Computed values

- bare Mo(110), surface Mo atom (bonded to H and 10 Mo, and to Ge of the adsorbate; level with the adsorbate-free surface's top heavy atom; one of 3 alike) beside reacted GeH4 (split into GeH (on Mo) and 3 × H (on Mo)), coverage 0.89 per nm²: r²SCAN+rVV10 (remark: other products may be lower) d(Mo–H) 1.98 angstrom, shortest Mo-Mo bond distance 2.68 angstrom, upper end of the Mo–Mo bond-length range 3.28 angstrom, interatomic distance of the Mo-Ge bond (substrate to adsorbate) 2.50 angstrom
- wurtzite GaN, Ir interstitial (Ir_i), total spin moment of 0 μB in the +1 charge state and 1 μB in the 0 charge state: DD-r²SCAN (remark: a lower electronic state was found; from an extrapolated curve; such barriers missed their lab check, and real ones can be far lower) Eb,p (classical, CC diagram, q = 0 before capture) 0.75 eV
- the gas-phase dissociative ionization e⁻ + SiH2(SH) → SiH(SH) + H⁺ + 2 e⁻: CCSD(T)//ωB97X-D3(BJ) (remark: not checked against measurements) thermodynamic threshold (T = 0 K) 15.87 eV
- am-InGaZnO4, 13 O atoms (those within 4 Å of the defect) at an O vacancy (charge 0; the missing O was bonded to 1 In, 1 Ga and 2 Zn; nearest metals In at 1.7 Å, Ga at 1.7 Å, Zn at 2.4 Å, Zn at 2.8 Å and In at 3.6 Å): r²SCAN (remark: not checked against measurements; a learned potential made the glass) initial-state contribution to the mean oxygen 1s binding-energy shift from the same atoms in the absence of the defect -0.15 eV
- cubic diamond (C), H substitutional (HC), q = -1, spin moment 2 μB, H relaxed off-site, defect density 1e20 cm⁻³, without phonon-carrier scattering: HSE06 (partly with r²SCAN force constants) + T-matrix and Boltzmann transport (remark: the same calculation in r2SCAN missed its lab check on dopants that give free carriers; leaves out scattering by the defect's spin or reorientation; from a small supercell, whose images affect the defect strongly) lattice thermal conductivity reduction at 300 K 66 %, increase in thermal resistivity at 300 K 0.73 m K/kW
- gas-phase dissociation PCl2(NHMe) → PCl(NHMe) + Cl: B2GP-PLYP-D3(BJ)//ωB97X-D3(BJ) (remark: not checked against measurements) BDE at 0 K 3.44 eV
- gas-phase dissociative ionization e⁻ + SiCpH3 → SiCpH2⁺ + H + 2 e⁻: B2GP-PLYP-D3(BJ)//ωB97X-D3(BJ) (remark: not checked against measurements) thermodynamic threshold (T = 0 K) 9.88 eV
- gas-phase silylation Rh(C2H4)2(acac) + Si2H6 → Rh(C2H4)2(SiH3) + SiH3OC(CH3)(CHC(CH3)(O)), acac: acetylacetonate: ωB97M-V//ωB97X-D3(BJ) Eckart tunneling correction factor for the highest transition state at 100 °C 1, Eckart tunneling correction factor for the highest transition state at 200 °C 1, Eckart tunneling correction factor for the highest transition state at 300 °C 1, Eckart tunneling correction factor for the highest transition state at 400 °C 1
- gas-phase reaction SbMe → Sb + Me: a collision-limit estimate on r²SCAN-D4//PBE0-D3(BJ) (remark: not checked against measurements) upper limit of log10 k∞ (k∞ in s⁻¹) at 200 °C -5.9, upper limit of log10 k∞ (k∞ in s⁻¹) at 300 °C -2.1, upper limit of log10 k∞ (k∞ in s⁻¹) at 400 °C 0.6
- NiSi2 in #225, carbon atoms randomly occupying silicon lattice sites, 5.8 defects per 100 lattice sites, i.e. 9% of the Si sublattice: LDA on PBEsol geometries (remark: many defects may have changed form on relaxing) Fermi-level DOS per atom 0.28 states/(eV atom)
- gaseous SiH3OO⁻, singlet, rearranged, anion of: silylperoxyl radical: ωB97X-D3(BJ) zero-point energy correction 0.807 eV, lowest harmonic vibrational wavenumber 202 1/cm, max. harmonic vib. freq. 2084 1/cm
- B in place of one Al atom 2.3 Å below the Al-terminated θ-CuAl2(001) surface, B relaxes off the site: rev-vdW-DF2 (remark: this method missed its lab check on pure metals; metastable, as a structure with a displaced host atom lies lower) formation energy of substitutional B at the Al site relative to BH3(g) − 3/2 H2(g) and Al(s) 0.97 eV
- gas-phase dissociative electron attachment e⁻ + Te(NMe2)2 → Te(NMe2) + NMe2⁻: CCSD(T)//ωB97X-D3(BJ) (remark: not checked against measurements) thermodynamic threshold (T = 0 K) 1.34 eV
- HfZrO4 in #7, complex of the H interstitial and Y on the Zr site (H_i–Y_Zr), polar orthorhombic phase, Hf and Zr in alternate (001) planes, charge 0, atom: Y with 7 O at 2.15 to 2.41 Å and 1 H at 2.42 Å, part of the defect: r²SCAN ΔSCF (remark: such values missed their lab check, which had only other elements) ΔEB(Y 3d) relative to Y_Hf (q = -1) 0.24 eV, Y 3d initial-state CLS vs. Y_Hf (q = -1) 0.25 eV, final-state component of the Y 3d CLS (vs. Y_Hf with q = -1) -0.01 eV
- amorphous HfO2 with 6.7 OH per 100 Å² of surface, tetrakis(dimethylamido)hafnium adsorbed on a full inhibitor layer of methanesulfonic acid (bound by MeSO3H + OH* → CH3SO3* + H2O; 4.2 per nm²), less one molecule per cell,, 1.19 nm² surface unit cell, gas-phase pressure of 10 Pa: transition-state theory on ωB97M-V//r²SCAN+rVV10 (remark: not checked against measurements; one patch of a glass that a learned potential made; the reference layer relaxed to a lower form; with estimated vibrations) log10 of the fractional coverage of physisorbed or chemisorbed intact molecules in equilibrium with the gas at 250 °C, not counting reactions -6.4
- a stack of monoclinic HfO2(010) between TiN(001) electrodes, interface 2: LAK (remark: one small model of the interface; the same calculation in HSE06 failed its lab check on electron barriers) ΦB,p at the metal/oxide interface 3.91 eV
- cleavage of the Si–C bond in Si(OH)F2-CH2SiH3 (model cluster for SiC or SiCO) by aqueous F⁻, microsolvated by 3 extra waters, 1 mol/L etchant, associative route: ωB97M-V/SMD//B3LYP-D4 (remark: this method missed its lab check; the change with temperature is unreliable) Gibbs energy of activation at 80 °C taken as the largest increase from the reactants or any preceding minimum 150.0 kJ mol⁻¹, log10(k_Eyring/s⁻¹) per bond at 80 °C with 1 mol/L etchant -9.3
- two-atom system of uncharged Nb and Bi in free space, collision: head-on, energy: CM frame, electronic state: lowest found: scalar-relativistic PBE0 (remark: not checked against measurements; lacks spin-orbit coupling, which matters here) classical turning point at 1 eV 2.099 angstrom, classical turning point at 3 eV 2.009 angstrom, classical turning point at 10 eV 1.816 angstrom, classical turning point at 30 eV 1.577 angstrom, classical turning point at 100 eV 1.273 angstrom
- α-Al2O3 in R-3c, Bi on Al's site: r²SCAN d_min(Bi–O), q = +2 2.01 angstrom, distance of the Bi atom from the lattice site, charge +2 0.08 angstrom, d_min(Bi–O), q = +1 2.07 angstrom, distance of the Bi atom from the lattice site, charge +1 0.25 angstrom, d_min(Bi–O), q = -1 2.12 angstrom, distance of the Bi atom from the lattice site, charge -1 0.58 angstrom
- NH2/NH-terminated β-Si3N4(10-10) (4.5 NH2/nm², 4.5 NH/nm²), etch step (*N)3Si(NH2) + HF(g) → (*N)2SiF(NH2) + *NH (HF breaking the Si-N back bond, with a neighbouring group of the surface as the proton's relay), cell area 1.32 nm²: rev-vdW-DF2//r²SCAN+rVV10 (remark: not checked against measurements) adsorption energy E_ads before reaction (negative = exothermic) -0.86 eV, relative energy of the product (separated reactants = 0) -0.37 eV, reaction energy at the most favourable site found (product relative to separated reactants) -0.76 eV
- (2×1)-reconstructed Si0.5Ge0.5(100) surface with each dimer atom capped by a single H, band of the rock of CH3 bonded to N (the 3rd highest in wavenumber of 3 such; 6 modes per cell) at the reacting site after the step Si-H* + Hf(NMe2)4 → Si-Hf(NMe2)3* + HNMe2, 1.2 nm² surface cell: rev-vdW-DF2 (remark: one random arrangement of the alloy; the product may have lower forms) mean harmonic wavenumber weighted by IR intensity 1049 1/cm
- 180° domain boundary on (10-10) in wurtzite AlN, IDB* wall with zigzag geometry: r²SCAN+rVV10 (remark: not checked against measurements) domain wall formation energy (DWE) 256.8 mJ/m², domain-wall sideways-motion barrier per unit area (entire wall advancing one step) 535.9 mJ/m², electric field that suppresses the barrier to collective motion of the entire domain wall at 0 K 29 MV/cm, polarization change from one side of the DW to the other 269.7 μC cm⁻²
- amorphous In-Ga-Zn-O (In:Ga:Zn = 1:1:2), O atom (bonded to 2 Ga and 1 Zn; 3.84 Å from the defect) at interstitial H (charge -1; as H on metal; nearest metals Zn at 1.7 Å, Zn at 1.9 Å, In at 2.2 Å, Zn at 2.7 Å and Ga at 3.5 Å): LAK on r²SCAN geometries (remark: such values missed their lab check; a learned potential made the glass; usually not the lowest form at this charge) NQCC C_Q for ¹⁷O 5.49 MHz
- gaseous cyclopentadiene (CpH), C atom (bonded to H and 2 C; C-C 1.35 to 1.46 Å; one of 2 alike), molecule in vacuo: r²SCAN on r²SCAN+rVV10 geometries Bader atomic charge q(C) in the electronic ground state -0.14 e, Bader charge on C in the core-hole state, including the charge of the hole -1.21 e